Calculated properties

Hg5S4Se (#160)
functional: Stillinger-Weber (force field)
remark: without LO-TO splitting
highest phonon wavenumber at q = 0 (without LO–TO splitting): 346 cm-1